Computed values

When ClF3 on beta-Si3N4 (0001) having 6.0 OH/nm² plus 6.0 NH/nm² (coverage 0.67 per nm², intact) is calculated with r2SCAN+rVV10 (remark: the surface is metastable, as it has a lower form; at best metastable, as a reacted form is lower in r2SCAN+rVV10), the shortest Cl(adsorbate)-O(surface) bond length is 2.26 Å, the shortest donor-H-to-acceptor distance in O-H···F hydrogen bonds from the surface is 1.71 Å and the largest adsorption-induced change in Cl-F bond length is 0.176 Å.